Relaxed structures from a DFT study of interstitial H in amorphous Ga2O3

They can include metastable forms and reference structures, such as a clean host or a free molecule. Learned potentials proposed many of the starting structures, and made any amorphous part.

A periodic cell (Ga72HO108, charge -1), relaxed in r2SCAN:
181
Lattice="12.8758 0 0 0 12.8758 0 0 0 12.8758" pbc="T T T"
O 0.052 3.056 0.041
Ga 1.104 7.606 0.107
Ga 11.007 9.497 0.13
O 1.717 0.756 0.164
O 2.965 3.446 0.181
O 2.543 8.867 0.227
O 1.193 11.029 0.34
O 7.881 6.252 0.355
Ga 11.329 2.212 0.715
O 12.551 8.645 0.792
Ga 1.529 2.424 0.89
Ga 4.749 3.136 0.937
O 2.568 6.458 0.887
Ga 3.84 7.803 0.885
O 12.025 0.457 1.026
O 8.353 12.038 0.95
O 4.683 1.246 1.146
O 10.781 4.316 1.203
Ga 6.976 10.784 1.16
O 6.323 4.135 1.291
Ga 6.684 7.407 1.26
O 9.538 2.041 1.441
O 7.58 9.037 1.404
Ga 12.222 5.413 1.532
O 10.414 9.432 1.914
Ga 1.315 10.584 2.108
Ga 8.89 0.458 2.155
Ga 2.636 5.189 2.245
O 4.822 8.62 2.215
O 5.601 11.443 2.174
O 3.866 3.776 2.534
O 0.8 4.814 2.524
O 11.405 6.735 2.547
Ga 5.522 0.382 2.586
Ga 11.941 8.498 2.606
O 1.562 2.295 2.747
O 11.75 2.337 2.654
O 2.856 11.221 2.708
O 7.226 1.085 2.784
O 6.28 6.456 2.835
Ga 8.852 9.228 2.838
Ga 12.005 0.26 2.885
Ga 7.018 4.738 2.858
Ga 10.011 3.217 2.99
O 8.839 4.748 3.011
O 0.963 8.879 2.967
Ga 4.326 10.325 3.145
O 12.844 11.414 3.161
O 10.211 12.741 3.32
O 3.296 6.393 3.494
Ga 0.124 3.346 3.581
O 8.835 7.527 3.626
O 8.055 10.674 3.564
Ga 10.078 6.022 3.661
Ga 3.173 2.485 3.781
O 4.441 1.031 3.932
Ga 4.893 7.387 3.862
O 11.17 4.425 4.026
O 6.553 3.56 4.181
O 9.311 2.127 4.409
O 11.405 9.092 4.383
Ga 7.473 1.961 4.508
Ga 1.954 8.475 4.473
O 3.733 8.901 4.48
O 12.286 0.858 4.671
O 6.22 8.446 4.724
Ga 12.56 10.486 4.78
O 4.725 11.242 4.841
O 2.753 3.953 5.018
Ga 10.397 0.657 5.11
Ga 7.661 7.384 5.105
O 6.95 0.264 5.239
O 2.338 1.421 5.184
Ga 7.81 11.427 5.18
Ga 3.076 5.725 5.311
Ga 3.663 12.809 5.343
O 0.214 3.679 5.398
O 10.656 6.449 5.422
O 1.612 6.943 5.408
O 4.859 6.271 5.589
O 1.107 9.623 5.664
Ga 10.526 8.245 5.804
Ga 5.221 9.704 5.773
Ga 6.091 4.308 5.918
Ga 11.734 4.9 5.868
O 7.594 5.631 5.858
Ga 0.598 0.164 5.982
O 9.355 12.074 5.972
H 4.752 3.541 6.052
O 8.726 8.509 6.138
O 12.059 11.648 6.098
O 2.154 11.968 6.089
Ga 1.675 2.852 6.199
O 6.84 10.489 6.487
O 7.084 2.594 6.573
Ga 6.368 0.803 6.895
O 10.375 1.339 6.905
O 4.592 0.402 7.044
O 0.574 1.544 7.185
O 12.7 5.958 7.237
Ga 1.252 7.089 7.243
O 4.538 8.729 7.191
O 11.264 9.094 7.241
Ga 1.919 10.395 7.217
O 10.912 4.166 7.439
O 2.85 6.1 7.449
Ga 5.04 6.935 7.504
Ga 7.549 9.164 7.626
Ga 8.202 6.008 7.66
O 6.907 7.384 7.715
Ga 9.335 12.859 7.672
Ga 11.701 10.845 7.82
O 2.38 3.206 7.88
O 5.207 5.077 7.921
O 7.678 0.575 8.163
Ga 11.008 2.479 8.178
O 1.403 8.651 8.207
O 0.592 11.319 8.161
O 9.814 6.63 8.261
O 3.469 10.79 8.284
Ga 7.816 2.648 8.351
Ga 3.388 4.625 8.372
O 7.718 4.527 8.6
Ga 11.426 5.633 8.583
Ga 3.922 12.564 8.642
O 10.581 12.049 8.725
Ga 1.279 1.99 8.901
Ga 10.522 8.443 8.88
O 8.912 9.272 8.865
Ga 4.577 9.352 9.031
O 2.293 0.393 9.243
O 6.417 9.898 9.159
O 9.412 2.353 9.262
O 12.317 2.22 9.405
O 6.19 2.602 9.365
Ga 5.96 4.455 9.522
O 11.85 7.332 9.507
O 4.723 7.478 9.461
O 11.69 9.922 9.64
Ga 0.445 8.95 9.831
Ga 1.063 11.99 9.783
O 5.277 12.608 9.914
O 3.986 4.375 10.07
O 12.205 4.883 10.181
Ga 7.874 9.726 10.366
O 1.546 2.937 10.529
O 1.526 10.383 10.546
Ga 10.785 11.751 10.646
O 8.943 11.103 10.801
O 12.642 12.692 10.83
Ga 5.772 1.589 10.869
O 6.426 5.542 10.924
Ga 5.764 7.273 10.948
O 4.225 9.732 10.857
Ga 12.599 3.221 10.996
Ga 9.158 2.023 11.102
O 7.437 8.091 11.107
O 3.931 1.452 11.249
Ga 3.227 3.19 11.233
Ga 12.106 6.468 11.184
O 0.75 7.711 11.164
Ga 5.207 11.251 11.163
O 7.435 1.051 11.446
O 9.925 0.4 11.553
O 10.231 6.042 11.623
O 10.805 2.881 11.766
O 9.961 8.655 11.823
O 8.417 3.658 11.894
O 5.528 3.205 12.031
Ga 8.863 7.259 12.016
Ga 2.614 10.326 12.017
Ga 8.292 12.357 11.967
O 6.718 10.998 12.152
O 11.381 11.107 12.332
Ga 9.964 4.446 12.437
Ga 6.88 4.508 12.426
O 3.869 11.658 12.427
Ga -0.001 12.298 12.649
Ga 3.473 0.497 12.788
O 5.327 7.34 12.791
O 12.867 6.045 12.852

A periodic cell (Ga72HO108, charge -1), relaxed in HSE06:
181
Lattice="12.8758 0 0 0 12.8758 0 0 0 12.8758" pbc="T T T"
O 0.053 3.046 0.037
Ga 1.1 7.605 0.094
Ga 11.015 9.488 0.141
O 1.719 0.759 0.181
O 2.964 3.437 0.179
O 2.544 8.856 0.195
O 1.186 11.028 0.347
O 7.866 6.261 0.359
Ga 11.34 2.214 0.726
O 12.559 8.64 0.802
Ga 1.528 2.426 0.896
Ga 4.745 3.137 0.936
O 2.561 6.465 0.894
Ga 3.833 7.804 0.878
O 8.355 12.034 0.94
O 12.025 0.455 1.032
O 4.682 1.247 1.149
O 10.794 4.309 1.199
Ga 6.976 10.788 1.157
O 6.314 4.146 1.29
Ga 6.669 7.411 1.268
O 7.569 9.041 1.412
O 9.552 2.039 1.454
Ga 12.225 5.415 1.526
O 10.421 9.42 1.921
Ga 8.901 0.447 2.138
Ga 1.312 10.593 2.116
O 4.813 8.609 2.212
O 5.609 11.437 2.184
Ga 2.635 5.199 2.253
O 3.857 3.778 2.525
O 0.8 4.815 2.514
O 11.414 6.729 2.55
Ga 5.514 0.375 2.582
Ga 11.949 8.491 2.612
O 11.761 2.334 2.663
O 2.865 11.213 2.688
O 7.231 1.054 2.769
O 1.568 2.312 2.751
Ga 7.032 4.741 2.846
O 6.287 6.455 2.847
Ga 8.854 9.221 2.83
Ga 12 0.255 2.89
Ga 10.023 3.213 2.997
O 8.853 4.746 3.004
O 0.96 8.895 2.98
Ga 4.325 10.323 3.148
O 12.848 11.419 3.173
O 10.21 12.747 3.318
O 3.297 6.389 3.5
Ga 0.131 3.356 3.578
O 8.842 7.526 3.627
O 8.079 10.667 3.57
Ga 10.086 6.018 3.658
Ga 3.178 2.495 3.785
O 4.444 1.033 3.927
Ga 4.885 7.393 3.873
O 11.175 4.419 4.028
O 6.602 3.537 4.162
O 9.318 2.122 4.412
O 11.418 9.085 4.387
Ga 7.487 1.926 4.467
Ga 1.958 8.482 4.478
O 3.733 8.913 4.469
O 12.278 0.841 4.679
O 6.224 8.458 4.713
Ga 12.566 10.48 4.784
O 4.714 11.243 4.847
O 2.774 3.962 5.035
Ga 10.398 0.661 5.113
Ga 7.657 7.39 5.093
O 6.961 0.261 5.237
O 2.36 1.437 5.184
Ga 7.827 11.424 5.176
Ga 3.08 5.737 5.325
Ga 3.661 12.818 5.346
O 0.229 3.688 5.39
O 10.662 6.443 5.412
O 1.617 6.956 5.412
O 4.821 6.351 5.605
O 1.123 9.638 5.663
Ga 10.527 8.235 5.795
Ga 5.23 9.709 5.77
Ga 6.183 4.262 5.903
Ga 11.741 4.897 5.868
O 7.593 5.636 5.852
Ga 0.583 0.159 5.997
H 4.774 3.657 6.013
O 9.357 12.089 5.97
O 8.73 8.494 6.133
O 12.066 11.633 6.106
O 2.146 11.985 6.089
Ga 1.686 2.857 6.198
O 6.857 10.485 6.475
O 7.084 2.589 6.582
Ga 6.374 0.798 6.887
O 10.386 1.333 6.918
O 4.601 0.401 7.044
O 0.587 1.55 7.178
O 12.688 5.966 7.23
Ga 1.242 7.092 7.242
O 4.559 8.749 7.198
O 11.257 9.088 7.232
Ga 1.915 10.409 7.219
O 10.925 4.161 7.436
O 2.816 6.098 7.462
Ga 5.043 6.946 7.496
Ga 7.554 9.16 7.616
Ga 8.196 6.014 7.658
O 6.91 7.386 7.7
Ga 9.341 12.86 7.672
Ga 11.7 10.832 7.826
O 2.379 3.212 7.882
O 5.172 5.101 7.948
O 7.684 0.582 8.151
Ga 10.996 2.484 8.187
O 9.811 6.616 8.25
O 1.383 8.656 8.202
O 0.586 11.322 8.166
O 3.464 10.797 8.279
Ga 7.801 2.65 8.364
Ga 3.37 4.64 8.39
O 7.691 4.53 8.577
Ga 11.425 5.629 8.578
Ga 3.915 12.567 8.639
O 10.561 12.019 8.727
Ga 1.279 1.994 8.892
Ga 10.527 8.429 8.863
O 8.915 9.25 8.857
Ga 4.592 9.364 9.031
O 6.433 9.9 9.149
O 2.284 0.393 9.242
O 9.399 2.367 9.267
O 12.315 2.217 9.398
O 6.186 2.613 9.376
Ga 5.939 4.463 9.521
O 11.832 7.314 9.507
O 4.742 7.498 9.467
O 11.693 9.904 9.63
Ga 0.45 8.953 9.83
Ga 1.057 11.992 9.785
O 5.26 12.616 9.915
O 3.968 4.37 10.084
O 12.188 4.874 10.183
Ga 7.88 9.707 10.347
O 1.534 2.932 10.524
O 1.52 10.388 10.55
Ga 10.772 11.741 10.651
O 4.223 9.76 10.843
O 8.937 11.075 10.82
O 12.633 12.675 10.836
Ga 5.768 1.602 10.876
O 6.417 5.533 10.93
Ga 12.593 3.212 10.991
Ga 5.772 7.267 10.954
Ga 9.152 2.016 11.105
O 7.444 8.086 11.108
Ga 3.207 3.183 11.235
Ga 12.092 6.46 11.182
O 0.728 7.71 11.157
Ga 5.196 11.27 11.169
O 3.933 1.459 11.261
O 7.431 1.047 11.436
O 9.903 0.385 11.532
O 10.222 6.027 11.632
O 10.803 2.864 11.773
O 8.42 3.648 11.912
O 9.976 8.628 11.851
O 5.538 3.197 12.043
Ga 8.863 7.25 12.027
Ga 2.61 10.332 12.017
Ga 8.275 12.347 11.956
O 6.7 11.025 12.164
O 11.375 11.096 12.332
Ga 9.971 4.43 12.438
Ga 6.881 4.501 12.428
O 3.854 11.668 12.424
Ga 12.86 12.286 12.653
Ga 3.469 0.504 12.794
O 12.858 6.051 12.846
O 5.324 7.349 12.791

A periodic cell (Ga72HO108, charge -1), relaxed in r2SCAN:
181
Lattice="12.8758 0 0 0 12.8758 0 0 0 12.8758" pbc="T T T"
O 0.045 3.145 0.045
O 12.727 6.193 0.025
O 1.715 0.823 0.084
Ga 1.08 7.643 0.137
O 2.974 3.5 0.16
Ga 11.093 9.518 0.17
O 2.537 8.906 0.258
O 1.232 11.104 0.296
O 7.932 6.247 0.359
Ga 11.325 2.226 0.695
O 2.565 6.476 0.85
Ga 3.852 7.816 0.833
Ga 1.527 2.465 0.856
Ga 4.746 3.12 0.94
O 12.688 8.848 0.939
O 12.047 0.488 1
O 8.28 12.092 0.965
O 4.662 1.239 1.13
Ga 6.934 10.802 1.127
O 10.717 4.356 1.177
Ga 6.75 7.418 1.228
O 6.33 4.112 1.303
O 9.523 2.053 1.42
O 7.582 9.077 1.405
Ga 12.183 5.41 1.541
O 10.397 9.424 1.901
Ga 1.226 10.405 2.006
O 5.541 11.458 2.109
Ga 8.831 0.515 2.188
Ga 2.638 5.16 2.159
O 4.807 8.616 2.196
O 3.839 3.734 2.526
O 0.801 4.823 2.491
Ga 5.517 0.39 2.584
O 11.729 2.383 2.612
O 11.375 6.731 2.565
O 1.556 2.306 2.723
Ga 11.908 8.484 2.672
O 2.741 11.05 2.705
Ga 11.991 0.198 2.842
O 7.181 1.158 2.84
O 6.306 6.478 2.788
Ga 6.979 4.744 2.878
Ga 8.845 9.319 2.854
Ga 10.001 3.229 2.972
O 8.804 4.743 3.089
O 0.936 8.765 3.067
Ga 4.29 10.293 3.079
O 12.816 11.347 3.104
O 10.195 12.732 3.279
O 3.372 6.295 3.453
Ga 0.113 3.343 3.554
O 8.873 7.594 3.623
O 7.984 10.728 3.597
Ga 10.068 6.027 3.711
Ga 3.163 2.418 3.771
Ga 4.919 7.382 3.789
O 4.347 0.934 3.9
O 11.177 4.421 4.062
O 9.292 2.108 4.345
O 6.375 3.661 4.256
O 11.351 9.152 4.383
Ga 1.96 8.413 4.529
O 3.737 8.805 4.501
O 12.277 0.886 4.597
Ga 7.459 2.084 4.633
O 6.204 8.424 4.713
O 4.721 11.164 4.74
Ga 12.592 10.481 4.765
Ga 10.385 0.654 5.068
Ga 7.716 7.501 5.088
O 2.256 1.346 5.163
O 3.061 3.8 5.188
Ga 3.197 5.62 5.223
Ga 7.684 11.545 5.199
O 6.846 0.407 5.309
O 0.371 3.784 5.338
Ga 3.596 12.663 5.294
O 10.755 6.498 5.423
O 1.77 6.838 5.46
O 5.009 6.097 5.557
O 1.033 9.506 5.71
Ga 5.187 9.669 5.75
O 7.808 5.787 5.835
Ga 10.543 8.283 5.815
Ga 0.592 0.195 5.915
Ga 11.815 4.931 5.877
O 9.274 12.147 5.938
Ga 6.359 4.547 5.96
O 12.022 11.687 6.028
O 2.049 11.857 5.992
Ga 1.707 2.809 6.197
O 8.75 8.585 6.164
O 7.443 3.031 6.436
O 6.785 10.483 6.473
Ga 6.044 0.983 6.899
O 10.409 1.359 6.867
H 5.182 2.29 6.918
O 4.507 12.797 6.972
O 0.551 1.549 7.174
O 4.546 8.674 7.187
O 11.257 9.172 7.237
Ga 1.834 10.338 7.225
O 12.813 5.944 7.274
Ga 1.389 7.037 7.289
O 10.992 4.207 7.445
O 3.039 6.123 7.543
Ga 5.034 6.878 7.513
Ga 9.234 0.097 7.62
Ga 7.518 9.188 7.618
O 5.317 4.894 7.739
Ga 8.291 6.093 7.682
O 6.906 7.383 7.721
Ga 11.61 10.945 7.757
O 2.388 3.169 7.881
O 7.571 0.767 7.999
Ga 11.042 2.497 8.146
O 0.518 11.312 8.134
O 9.91 6.695 8.223
O 1.41 8.612 8.239
Ga 7.858 2.733 8.254
Ga 3.473 4.528 8.309
O 3.347 10.669 8.338
O 7.791 4.63 8.641
Ga 11.519 5.675 8.617
Ga 3.851 12.439 8.634
O 10.415 12.047 8.687
Ga 10.512 8.502 8.841
Ga 1.275 1.989 8.919
O 8.869 9.285 8.878
Ga 4.523 9.286 9.033
O 2.258 0.369 9.229
O 9.43 2.346 9.203
O 6.368 9.886 9.175
O 12.341 2.31 9.405
O 6.314 2.656 9.409
Ga 6.044 4.477 9.499
O 4.791 7.416 9.472
O 11.87 7.43 9.489
O 11.63 10.001 9.654
Ga 0.389 8.962 9.824
Ga 1.017 11.977 9.752
O 5.237 12.575 9.866
O 4.084 4.373 10.004
O 12.255 5.02 10.251
Ga 7.81 9.754 10.363
O 1.587 2.986 10.524
O 1.493 10.387 10.523
Ga 10.795 11.673 10.613
Ga 5.792 1.578 10.824
O 12.599 12.697 10.788
O 6.466 5.535 10.945
O 4.204 9.689 10.863
Ga 9.155 1.976 11.032
Ga 12.632 3.334 10.991
Ga 5.845 7.268 10.96
O 9.039 10.884 11.033
Ga 5.184 11.232 11.125
O 3.95 1.469 11.2
Ga 3.286 3.225 11.21
O 0.657 7.817 11.235
O 7.536 8.101 11.152
Ga 11.899 6.668 11.259
O 7.432 0.97 11.381
O 10.071 5.863 11.375
O 9.905 0.341 11.46
O 10.815 2.838 11.741
O 8.385 3.551 11.902
O 10.456 8.226 11.948
O 5.51 3.197 12.035
Ga 8.938 7.191 11.986
Ga 2.588 10.338 11.992
Ga 8.319 12.314 11.973
O 6.704 10.963 12.102
O 11.398 11.118 12.35
Ga 9.93 4.379 12.391
Ga 6.885 4.457 12.428
O 3.857 11.672 12.375
Ga 0.01 12.334 12.61
Ga 3.469 0.512 12.736
O 5.367 7.369 12.78

A periodic cell (Ga72HO108, charge -1), relaxed in HSE06:
181
Lattice="12.8758 0 0 0 12.8758 0 0 0 12.8758" pbc="T T T"
O 0.049 3.129 0.035
O 12.733 6.192 0.02
O 1.724 0.818 0.102
O 2.976 3.489 0.149
Ga 1.081 7.643 0.124
O 2.539 8.897 0.227
Ga 11.099 9.501 0.179
O 1.213 11.094 0.303
O 7.932 6.259 0.355
Ga 11.334 2.232 0.707
Ga 3.853 7.824 0.822
Ga 1.53 2.461 0.854
Ga 4.745 3.121 0.934
O 2.571 6.484 0.855
O 12.689 8.831 0.945
O 12.046 0.487 1.01
O 8.272 12.108 0.963
O 4.663 1.243 1.136
Ga 6.932 10.814 1.133
O 10.733 4.354 1.169
Ga 6.755 7.423 1.219
O 6.32 4.128 1.3
O 9.533 2.064 1.433
O 7.572 9.087 1.414
Ga 12.184 5.42 1.535
O 10.401 9.413 1.907
Ga 1.223 10.419 2.02
O 5.551 11.466 2.131
Ga 8.823 0.53 2.182
Ga 2.64 5.169 2.159
O 4.794 8.625 2.19
O 3.828 3.735 2.511
O 0.802 4.835 2.482
Ga 5.515 0.399 2.591
O 11.734 2.387 2.62
O 11.38 6.731 2.567
O 1.557 2.327 2.72
Ga 11.914 8.481 2.678
O 2.747 11.053 2.689
Ga 11.975 0.189 2.848
O 7.178 1.163 2.846
O 6.31 6.486 2.777
Ga 6.985 4.752 2.87
Ga 8.845 9.314 2.851
Ga 10.007 3.233 2.979
O 8.81 4.748 3.079
O 0.937 8.78 3.077
Ga 4.288 10.302 3.086
O 12.811 11.345 3.116
O 10.18 12.751 3.276
Ga 0.118 3.361 3.543
O 3.389 6.292 3.452
O 8.876 7.595 3.629
O 7.999 10.718 3.609
Ga 10.071 6.027 3.708
Ga 3.159 2.422 3.766
Ga 4.921 7.395 3.768
O 4.341 0.938 3.901
O 11.179 4.426 4.059
O 6.391 3.675 4.255
O 9.289 2.121 4.352
O 11.365 9.142 4.389
Ga 1.967 8.415 4.532
O 3.742 8.805 4.49
O 12.259 0.862 4.602
Ga 7.457 2.093 4.638
O 6.2 8.41 4.717
Ga 12.597 10.472 4.773
O 4.699 11.159 4.753
Ga 10.374 0.672 5.067
Ga 7.717 7.498 5.089
O 2.254 1.352 5.154
O 3.054 3.806 5.176
Ga 3.215 5.62 5.214
Ga 7.696 11.547 5.197
O 6.852 0.409 5.309
O 0.369 3.783 5.328
Ga 3.587 12.673 5.302
O 10.758 6.495 5.417
O 1.802 6.843 5.47
O 5.013 6.083 5.573
O 1.054 9.514 5.708
Ga 5.193 9.665 5.747
O 7.806 5.791 5.839
Ga 10.543 8.276 5.811
Ga 0.579 0.192 5.92
Ga 11.819 4.932 5.876
O 9.277 12.165 5.934
Ga 6.36 4.555 5.96
O 12.035 11.668 6.041
O 2.04 11.87 5.998
Ga 1.707 2.811 6.187
O 8.753 8.574 6.163
O 7.437 3.039 6.437
O 6.796 10.475 6.459
Ga 6.049 0.97 6.9
O 10.414 1.359 6.876
H 5.198 2.288 6.931
O 4.497 12.815 6.977
O 0.561 1.55 7.165
O 4.562 8.675 7.188
O 11.252 9.166 7.232
Ga 1.83 10.347 7.229
O 12.816 5.952 7.266
Ga 1.4 7.035 7.295
O 11.011 4.207 7.444
Ga 5.035 6.877 7.522
Ga 9.243 0.098 7.62
O 3.041 6.133 7.575
Ga 7.52 9.181 7.61
Ga 8.29 6.092 7.683
O 6.909 7.381 7.715
O 5.309 4.896 7.751
Ga 11.611 10.933 7.764
O 2.377 3.182 7.872
O 7.581 0.77 7.991
O 0.515 11.306 8.146
Ga 11.03 2.505 8.154
O 9.912 6.682 8.219
O 1.396 8.613 8.235
Ga 7.848 2.735 8.253
Ga 3.469 4.529 8.315
O 3.351 10.668 8.326
O 7.779 4.633 8.637
Ga 11.529 5.675 8.611
Ga 3.844 12.436 8.635
O 10.407 12.03 8.683
Ga 10.517 8.488 8.829
Ga 1.272 1.989 8.903
O 8.873 9.264 8.869
Ga 4.538 9.293 9.032
O 2.248 0.365 9.227
O 9.421 2.357 9.204
O 6.382 9.886 9.163
O 12.339 2.302 9.397
O 6.313 2.657 9.411
Ga 6.037 4.474 9.5
O 4.809 7.427 9.478
O 11.863 7.42 9.49
O 11.628 9.99 9.649
Ga 0.39 8.963 9.822
Ga 1.008 11.978 9.758
O 5.219 12.572 9.87
O 4.078 4.354 10.006
O 12.247 5.01 10.248
Ga 7.82 9.737 10.343
O 1.579 2.978 10.511
O 1.49 10.391 10.526
Ga 10.78 11.663 10.614
Ga 5.794 1.588 10.83
O 4.204 9.709 10.849
O 12.588 12.674 10.8
Ga 9.155 1.971 11.03
Ga 12.629 3.324 10.983
O 6.453 5.522 10.953
Ga 5.855 7.259 10.964
O 9.017 10.887 11.02
O 7.543 8.094 11.146
Ga 5.177 11.241 11.135
O 3.957 1.47 11.211
Ga 3.269 3.212 11.204
O 0.646 7.816 11.229
Ga 11.902 6.658 11.255
O 9.889 0.331 11.447
O 7.431 0.97 11.373
O 10.08 5.859 11.391
O 10.817 2.826 11.745
O 8.395 3.547 11.911
O 5.526 3.182 12.043
Ga 8.944 7.186 11.986
O 10.454 8.22 11.959
Ga 2.581 10.345 11.993
Ga 8.304 12.312 11.968
O 6.69 10.986 12.12
Ga 6.89 4.443 12.427
Ga 9.942 4.368 12.388
O 11.376 11.104 12.353
O 3.844 11.675 12.377
Ga 12.858 12.314 12.618
Ga 3.471 0.515 12.745
O 5.372 7.386 12.777

A periodic cell (Ga72HO108, charge -1), relaxed in r2SCAN:
181
Lattice="12.8758 0 0 0 12.8758 0 0 0 12.8758" pbc="T T T"
O 1.655 0.84 0.02
O 0.01 3.17 0.018
O 12.733 6.21 0.013
O 2.949 3.488 0.082
Ga 1.097 7.653 0.126
Ga 11.136 9.517 0.203
O 2.559 8.919 0.251
O 1.247 11.127 0.334
O 7.918 6.241 0.368
Ga 11.308 2.249 0.702
Ga 1.499 2.493 0.794
O 2.564 6.483 0.83
Ga 4.737 3.136 0.873
Ga 3.854 7.818 0.852
O 12.017 0.5 1.011
O 12.732 8.857 0.976
O 8.295 12.054 0.953
O 4.62 1.246 1.105
Ga 6.953 10.76 1.134
O 10.712 4.35 1.153
O 6.356 4.084 1.283
Ga 6.732 7.392 1.282
O 9.505 2.059 1.436
O 7.601 9.037 1.409
Ga 12.185 5.393 1.505
O 10.42 9.373 1.92
Ga 1.234 10.396 2.033
Ga 8.839 0.49 2.139
Ga 2.622 5.163 2.133
O 5.553 11.389 2.133
O 4.812 8.559 2.238
O 3.827 3.737 2.421
O 0.792 4.786 2.448
Ga 5.472 0.329 2.503
O 1.528 2.263 2.645
O 11.709 2.395 2.618
O 11.405 6.701 2.579
O 7.146 1.103 2.748
Ga 11.943 8.453 2.703
O 2.757 11.034 2.736
Ga 11.979 0.199 2.848
O 6.296 6.431 2.822
Ga 7.011 4.72 2.856
Ga 8.867 9.241 2.861
Ga 9.994 3.209 3.016
O 8.835 4.732 3.093
O 0.949 8.762 3.118
Ga 4.287 10.247 3.139
O 12.811 11.355 3.112
O 10.168 12.748 3.283
O 3.255 6.271 3.479
Ga 3.153 2.335 3.622
Ga 0.123 3.331 3.551
O 8.872 7.529 3.649
O 8.016 10.662 3.585
Ga 10.112 5.995 3.737
O 4.379 0.911 3.863
Ga 4.876 7.282 3.859
O 11.201 4.385 4.112
O 6.436 3.628 4.245
O 9.208 2.118 4.39
O 11.349 9.144 4.399
Ga 7.359 1.99 4.455
O 3.761 8.809 4.517
O 12.236 0.896 4.597
Ga 1.97 8.431 4.597
O 6.189 8.355 4.753
Ga 12.582 10.487 4.773
O 4.702 11.175 4.822
O 3.202 3.58 5.001
Ga 10.358 0.663 5.067
O 2.189 1.253 5.058
Ga 7.692 7.409 5.107
O 6.885 0.318 5.24
Ga 3.114 5.457 5.214
Ga 7.744 11.453 5.185
O 0.502 3.828 5.302
Ga 3.597 12.705 5.295
O 4.936 5.991 5.447
O 10.805 6.488 5.436
O 1.883 6.927 5.606
O 1.067 9.603 5.709
Ga 10.542 8.264 5.827
Ga 5.184 9.627 5.771
Ga 0.61 0.218 5.896
Ga 6.164 4.554 5.943
Ga 11.922 4.945 5.893
O 7.734 5.68 5.869
O 9.297 12.117 5.947
O 12.044 11.702 6.04
Ga 1.846 2.782 6.147
O 2.116 11.923 6.122
O 8.735 8.506 6.174
O 6.801 10.461 6.471
O 6.783 2.74 6.589
H 2.562 4.941 6.658
Ga 6.241 0.891 6.862
O 10.362 1.383 6.856
O 4.498 0.408 6.996
O 0.554 1.606 7.113
O 11.233 9.184 7.241
O 12.861 5.977 7.308
O 4.55 8.703 7.252
Ga 1.849 10.403 7.268
O 11.028 4.219 7.42
Ga 1.458 7.093 7.412
Ga 9.291 0.061 7.63
Ga 7.519 9.155 7.624
O 5.197 4.993 7.741
Ga 8.246 6.062 7.698
O 6.88 7.367 7.75
Ga 4.945 6.943 7.788
Ga 11.642 10.942 7.771
O 2.535 3.016 7.877
O 7.628 0.698 8.056
Ga 11.01 2.521 8.13
Ga 3.278 4.661 8.237
O 3.008 6.49 8.229
O 9.875 6.664 8.235
O 1.344 8.752 8.244
O 0.517 11.382 8.166
Ga 7.762 2.695 8.321
O 3.45 10.803 8.284
O 7.681 4.564 8.566
Ga 11.524 5.689 8.606
Ga 3.861 12.585 8.618
O 10.453 12.05 8.706
Ga 10.508 8.493 8.842
Ga 1.252 2.007 8.856
O 8.873 9.278 8.877
Ga 4.569 9.41 9.069
O 2.247 0.411 9.243
O 9.389 2.374 9.196
O 6.412 9.961 9.17
O 12.302 2.281 9.375
O 6.187 2.612 9.366
Ga 5.893 4.449 9.477
O 11.858 7.432 9.487
O 4.905 7.576 9.611
O 11.624 10.009 9.671
Ga 1.013 12.032 9.784
O 4.004 4.367 9.941
Ga 0.393 9.024 9.853
O 5.248 12.631 9.868
O 12.219 5.018 10.248
Ga 7.826 9.759 10.361
O 1.522 3.005 10.467
O 1.5 10.446 10.552
Ga 10.812 11.668 10.64
Ga 5.761 1.572 10.835
O 12.577 12.713 10.819
O 6.46 5.502 10.904
O 4.18 9.804 10.865
Ga 9.151 1.968 11.03
Ga 12.589 3.322 10.956
Ga 5.931 7.255 11.041
O 9.054 10.876 11.044
Ga 3.216 3.231 11.132
O 3.912 1.488 11.184
O 0.64 7.857 11.239
O 7.587 8.123 11.199
Ga 5.181 11.31 11.156
Ga 11.894 6.683 11.254
O 7.418 0.97 11.375
O 10.059 5.88 11.382
O 9.889 0.336 11.463
O 10.797 2.826 11.727
O 8.388 3.545 11.882
O 5.525 3.193 12.005
O 10.499 8.221 11.988
Ga 2.601 10.378 12.018
Ga 8.306 12.305 11.96
Ga 8.969 7.212 12.05
O 6.702 10.974 12.112
Ga 9.929 4.381 12.366
Ga 6.896 4.452 12.406
O 11.411 11.12 12.382
O 3.87 11.716 12.432
Ga 0.02 12.354 12.636
Ga 3.414 0.548 12.709
O 5.379 7.348 12.821
